We ran scalar-relativistic LDA on a single gas-phase pair of neutral Cr and Zn atoms (state: lowest found, energy reference: free atoms) (remark: not checked against measurements) and found that its interaction energy at a separation of 1.2 Å is 35.18 eV, its interaction energy at a separation of 1.3 Å is 23.09 eV, its interaction energy at a separation of 1.4 Å is 15.25 eV, its interaction energy at a separation of 1.5 Å is 10.05 eV, its interaction energy at a separation of 1.6 Å is 6.472 eV and its interaction energy at a separation of 1.8 Å is 2.387 eV.
We ran RPBE//rev-vdW-DF2 on the reaction Ti(CH3CH(CH3)OH)(NH)* → Ti(NH)* + CH3CH(CH3)OH* on N/Ti-terminated TiN(100) (remark: this method puts whole depositions too far uphill) and found that its surface reaction energy ΔE, each adsorbate in its own cell is 0.57 eV.
We ran DFT-r2SCAN on interstitial H in beta-Si3N4 (P63/m) (charge +1) (remark: such values missed their lab check; the frozen core may make Si's shifts 10 to 20% too large) and found that its initial-state Si 2p core-level binding-energy shift relative to the perfect crystal, averaged over 3 atoms 2.2 Å from the defect center is 0.91 eV and its initial-state Si 2p core-level binding-energy shift relative to the perfect crystal, averaged over 3 atoms 2.5 Å from the defect center is 0.64 eV.
When an O atom (bonded to 2 In and 2 Zn; to 2 In and 3 Zn without the defect; 3.43 Å from the defect) at interstitial H (charge +1; as a hydroxyl; nearest metals Zn at 2.4 Å, Zn at 2.6 Å, In at 2.6 Å, In at 2.8 Å and In at 3.0 Å) in amorphous In-Zn oxide (In:Zn = 1:1) is calculated with LAK on r2SCAN geometries (remark: such values missed their lab check; a learned potential made the glass), the ¹⁷O NMR quadrupolar coupling parameter C_Q is -3.20 MHz.
When the gas-phase dissociative ionization e⁻ + SiH2(OSiMe3) → SiH2⁺ + OSiMe3 + 2 e⁻ is calculated with ωB97M-V//ωB97X-D3(BJ) (remark: not checked against measurements), the minimum energy thermochemically required for the reaction at 0 K is 13.40 eV.
We ran rev-vdW-DF2 on ZnI adsorbed on Cu(111) (remark: some starts fell apart, so it may be short-lived) and found that its minimum adsorbate–surface Zn–Cu distance is 2.48 Å and its adsorbate Zn–I bond length is 2.44 Å.
When the surface reaction CH2CHCHCH2O_ads → CH2CHCCH2O_ads + H_ads on single-crystal Ru(10-11) is calculated with rev-vdW-DF2 (remark: this method missed its lab check), the transition-state energy relative to the adsorbed reactant is 0.15 eV.
When rutile-structured TiO2 ((111) epilayer with 50% of the coherency strain for IrO2, C2/m structure, axes of the rutile prototype with a ≤ b, monodomain at 0 K, mechanically clamped) is calculated with DFT (LDA) (remark: the same calculation in r2SCAN+rVV10 missed its lab check; its symmetry isn't settled; undoped rutile TiO2 comes out much too soft), the lowest eigenvalue of ε(0) is 109, the middle principal value of the diagonalised static permittivity tensor is 245 and the largest principal static dielectric constant is 489.
We ran RPBE + transition-state theory with r2SCAN vibrations on interstitial Al in PtAl (P213) (remark: the same calculation in r2SCAN missed its lab check on diffusion in compounds; its lowest form is Al on Pt's site plus Pt interstitial) and found that its log10 of the defect diffusion coefficient in cm²/s at 300 °C is -6.9.
We ran ωB97M-V//ωB97X-D3(BJ) on the product complex of the gas-phase reaction Si(CH3)3(OCH3) + Si(OH)2(OSiH3)2 → Si(CH3)3(OSi(OH)(OSiH3)2) + CH3OH (singlet; second reactant: a molecular model of a geminal silanol; surface modeled: silica) (remark: not checked against measurements) and found that its H_rel (298 K, separated reactants as zero) is -57.5 kJ mol⁻¹.
We ran r2SCAN+rVV10 in VASP on HfF4 adsorbed on bare monoclinic WO3(001) (coverage 0.92 per nm², intact) (remark: not checked against measurements; partly dissociated, with a bond stretched by over 18%) and found that its adsorbate binding energy Eb (more negative = stronger binding) is -2.10 eV.
We ran DFT-r2SCAN on an O atom (neighbours Zn at 1.91 Å (which has 4 O), In at 2.06 Å (5 O), In at 2.10 Å (5 O); 2.82 Å from the defect) at interstitial H (charge -1; as H on metal; nearest metals Zn at 1.6 Å, In at 2.0 Å, Ga at 2.9 Å, Ga at 3.1 Å and In at 3.3 Å) in reduced-density amorphous InGaZnO4 (ρ = 5.24 g cm⁻³) (remark: such values missed their lab check; a learned potential made the glass; usually not the lowest form at this charge; the sign means little, as η is near 1) and found that its ¹⁷O NMR quadrupolar coupling parameter C_Q is 2.33 MHz and its EFG asymmetry parameter η is 0.88.
We ran DFT (LDA) on Ca-doped polar orthorhombic ZrO2 (Pca2₁) with Ca on 3.12% of cation sites and charge-compensating vacancies on 1.56% of O sites (coherent with the (111) plane of the polar phase at -2% biaxial strain, in its own most stable orientation, one SQS supercell (Zr31CaO63)) (remark: not checked against measurements) and found that its relative energy with respect to the ferroelectric Pca2_1 film is 0.0 meV per formula unit.
We ran r2SCAN+rVV10 on one H2O molecule in silicon-rich a-SiN:H ([H] = 13 at.%, cell composition Si52N56H16) (static structure, most stable location in one simulation box, center-to-nearest-atom distance in undisturbed glass: 2.32 Å, shortest contact: H···N 1.83 Å) (remark: the glass is a bond-switching model; for the intact gas, which may also react with the glass) and found that its guest harm. vib. freq. (highest, glass fixed) is 3720 cm⁻¹, its harmonic vibrational frequency of the guest's 2nd highest mode with the glass atoms frozen is 3160 cm⁻¹, its guest harm. vib. freq. (3rd highest, glass fixed) is 1590 cm⁻¹, its ω_harm of the guest (4th highest mode, fixed host) is 940 cm⁻¹, its ω_harm of the guest (5th highest mode, fixed host) is 700 cm⁻¹ and its ω_harm of the guest (6th highest mode, fixed host) is 450 cm⁻¹.
When C_S in wurtzite CdS (at the chemical-potential limit giving the lowest formation energy, Δμ(C) = 0 eV, Δμ(S) = -1.57 eV (elemental references)) is calculated with r2SCAN+rVV10 with HSE06 band edges (remark: not checked against measurements), the formation energy at the VBM for charge state +3 is 3.34 eV, the formation energy at the VBM for charge state +2 is 3.73 eV, the formation energy at the VBM for charge state +1 is 4.50 eV, the formation energy at the VBM for charge state 0 is 4.98 eV, the formation energy at the VBM for charge state -1 is 6.13 eV and the formation energy at the VBM for charge state -2 is 8.18 eV.
When interstitial O in the stack Ru(0001)/amorphous SiO2/Ru(0001), with 1.1 additional O/nm² (5.8 Å from the electrode's outer plane at interface 1, in the amorphous SiO2, 10.5×10¹³ per cm²) is calculated with LAK (remark: one site in one model; only one void was searched; not checked against measurements), the defect formation energy for electrons exchanged with the electrode Fermi level, with respect to O2 molecules is 0.45 eV.
When the cleavage of the Si–O bond by H3PO4 in water for the Si(OH)3-OSiF3 cluster model of SiO2 (3 additional explicit H₂O, etchant at 1 mol L⁻¹, associative reaction path) is calculated with r2SCAN-D4/SMD//B3LYP-D4 (remark: this method missed its lab check), the ΔG‡(25 °C, largest rise from reactants or any earlier minimum) is 60.4 kJ mol⁻¹ and the base-10 logarithm of the per-bond Eyring rate in s⁻¹ at 25 °C and an etchant concentration of 1 mol L⁻¹ is 2.2.
We ran rev-vdW-DF2 on CO adsorbed on Mo(110) and found that its minimum adsorbate–surface C–Mo distance is 2.00 Å, its minimum adsorbate–surface O–Mo distance is 2.31 Å and its adsorbate C–O bond length is 1.24 Å.
We ran DFT-HSE06 on interstitial F in amorphous Ga-Zn oxide (Ga:Zn = 2:1) (at a site where it rests at charge -1 as a fluoride ion, with F bonded to Ga at 1.84 Å, Ga at 2.22 Å, Fermi level at the conduction band minimum, against ½F2) (remark: a learned potential made the glass; not checked against measurements; one site in one model) and found that its formation energy of the defect in the -1 charge state is -3.37 eV.
We ran r2SCAN molecular dynamics on one impact of a neutral 15 eV Ar atom on bare Si(100)-p(2×2) surface with asymmetric dimers (0° off normal, aimed 0.1 Å from the uppermost Si, initial line of flight 0.10 Å from top Si and 1.82 Å from Si at depth 1.4 Å, T_sub = 0 K, depth w.r.t. the uppermost host atom (+ below, − above)) (remark: one trajectory, not a mean) and found that its potential energy gain after 74.3 fs is 7.22 eV, its potential energy gain after 114.9 fs is 11.06 eV, its potential energy gain after 198.9 fs is 9.78 eV, its potential energy gain after 267.9 fs is 9.20 eV, its potential energy gain after 366.9 fs is 8.60 eV and its potential energy gain after 432.9 fs is 6.01 eV.
We ran RPBE//rev-vdW-DF2 on the reaction Ir(CH2CHCH2)3(g) + 6 HCHO(g) → Ir(s) + 9/2 C2H4(g) + 6 CO(g) + 9/2 H2(g) (remark: this method missed its lab check, putting depositions too far uphill) and found that its ZPE-uncorrected reaction energy (electronic energies only) is 1.26 eV, its thermodynamic driving force as ΔG of reaction at 200 °C, each gas at 1 bar is -5.12 eV, its thermodynamic driving force as ΔG of reaction at 300 °C, each gas at 1 bar is -6.25 eV and its thermodynamic driving force as ΔG of reaction at 400 °C, each gas at 1 bar is -7.37 eV.
We ran LC-ωPBE-D3(BJ)/SMD//B3LYP-D4 on the aqueous cleavage of the Si-N bond of Si(NH2)2F-NHSiH3 (a cluster model of silicon nitride) by F⁻ (4 further explicit waters, etchant at 1 mol/L, a second alternative to the lowest path found, associative path) (remark: this method missed its lab check; ωB97M-V's Si-N barriers are far below those from measured etch rates) and found that its ΔG‡(25 °C, largest rise from reactants or any earlier minimum) is 88.1 kJ mol⁻¹.
When the abstraction reaction ZrF4 + H → ZrF3 + HF in the gas phase is calculated with transition-state theory with Eckart tunneling on PBE0-D3(BJ)//ωB97X-D3(BJ) (remark: not checked against measurements), the log₁₀[k∞(100 °C)/(cm³ molec⁻¹ s⁻¹)] is -22.1, the log₁₀[k∞(200 °C)/(cm³ molec⁻¹ s⁻¹)] is -19.5, the log₁₀[k∞(300 °C)/(cm³ molec⁻¹ s⁻¹)] is -17.8 and the log₁₀[k∞(400 °C)/(cm³ molec⁻¹ s⁻¹)] is -16.6.
When the gas-phase ligand exchange NiCl2 + BH3 → NiHCl + BH2Cl is calculated with ωB97X-D3(BJ), the 298 K reaction entropy at 1 bar is 30.0 J/(mol K) and the zero-point energy difference (products minus reactants) is -3.4 kJ mol⁻¹.
When the short-circuited Pt/PbTiO3/Pt heterostructure (tetragonal P4mm film, all layers (001)-oriented) (17 cation planes thick, ending in TiO2, fcc Pt strained to fit the film, abrupt single-domain model, with Sn in place of all the outermost cations at its top interface, polarized toward the top interface) is calculated with RPBE on r2SCAN+rVV10 geometries (remark: not checked against measurements; carriers spilled into the film in r2SCAN+rVV10, so barriers and fields reflect a pinned band edge, not the interface), the ΔΦBn (top interface, vs. stoichiometric interface) is 2.02 eV.
When the reaction O-H* + HfCp(NMe2)3 → O-Hf(C5H5)(NMe2)2* + HNMe2 (first ligand exchange) on hydroxylated monoclinic ZrO2(001), with 7.5 bridging OH per nm² (lateral cell size 1.07 nm²) is calculated with HSE06-D3(BJ)//r2SCAN+rVV10 (remark: not checked against measurements), the energy of reaction ΔEr (reactants and products both separated) is -2.01 eV, the net energy change from isolated reactants to isolated products at the most favorable site examined is -2.45 eV and the reaction energy from isolated reactants to adsorbed products (before desorption) is -1.78 eV.
When rutile-phase TiO2 with 2 substitutional Si on the Ti sublattice per 8-formula-unit supercell (space group Cm, single quasi-random configuration, relaxed stress-free cell, referred to ideal rutile axes with a ≤ b) is calculated with DFT-PBEsol (remark: the same calculation in r2SCAN+rVV10 missed its lab check; the cell is polar, so this may be a frozen ferroelectric's response; undoped rutile TiO2 comes out much too soft), the soft-mode frequency (E ∥ a) is 18 cm⁻¹, the wavenumber of the soft transverse optical phonon polarised along b is 18 cm⁻¹, the soft-mode frequency along the c axis is 195 cm⁻¹, the soft-mode dielectric strength normalised to the sum over all polar phonons (E ∥ a) is 0.79, the soft-mode fraction of the ionic dielectric constant along b is 0.79 and the fractional soft-mode contribution to ε_ion along c is 0.12.
When tetragonal (P42/nmc) Hf0.5Zr0.5O2 with uncompensated vacancies on 6.25% of the O sites (stress-free, one quasi-random Hf16Zr16O60 cell) is calculated with DFT-HSE06 (remark: the same calculation in r2SCAN+rVV10 missed its lab check), the mean static dielectric constant at fixed strain is 62.1, the minimum principal value of the static relative permittivity tensor at fixed strain is 18.8, the intermediate principal value of the clamped static dielectric tensor is 69.0 and the ε_max^S (static, largest principal value) is 98.4.
When WBr4 adsorbed on Si-terminated tetragonal WSi2(112) is calculated with rev-vdW-DF2 (remark: this method missed its lab check; the surface itself rearranges), the adsorption energy ΔE_ads (exothermic negative) is -3.27 eV and the formation energy relative to W(s), HBr(g) and H2(g) is -3.36 eV.
When aqueous [Zn(H2O)6]²⁺ (octahedral, singlet) is calculated with B3LYP-D4/C-PCM with 12 explicit outer waters, the average Zn–Ow bond distance is 2.146 Å, the average number of hydrogen bonds donated to outer-sphere water molecules is 11.7 and the avg. no. of H-bonds accepted from outer H₂O is 4.7.
We ran r2SCAN with a full core hole on an O atom (of a hydroxyl; neighbours Ga at 1.91 Å (which has 5 O), Ga at 1.95 Å (5 O); H at 0.978 Å; 0.98 Å from the defect) at interstitial H (charge +1; as a hydroxyl; nearest metals Ga at 2.4 Å, In at 2.5 Å, Ga at 2.5 Å, In at 2.6 Å and In at 3.3 Å) in amorphous indium gallium oxide with an atomic In:Ga ratio of 3:1 (smeared by 1 eV, energy axis anchored to the peak position measured for ZnO) (remark: not checked against measurements; a learned potential made the glass) and found that its cross section at the 1st of 3 maxima in the O K-edge NEXAFS spectrum is 1.38 Mb, its σ_peak (O K-edge, 2nd of 3 peaks) is 1.07 Mb and its O K-edge XANES peak cross-section (peak 3 of 3) is 0.45 Mb.
We ran B3LYP-D4/C-PCM on the TaO(OH)2-NHTaO(OH)2 + H3O⁺ acid hydrolysis reaction (aq, Ta–N cleavage, cluster model of oxidized Ta nitride surface) (3 additional explicit water molecules, 1 M etchant, hydrolysis) (remark: this method missed its lab check; the metal has fewer neighbors than in many solids, so may react far more easily than its film; the metal may hold too few waters; ωB97M-V's barriers on metals are below measured ones; forms with a further bridge, which can be much lower, were left out) and found that its increase in Gibbs energy at 25 °C across the pair of points setting the barrier in ωB97M-V is 33.6 kJ mol⁻¹.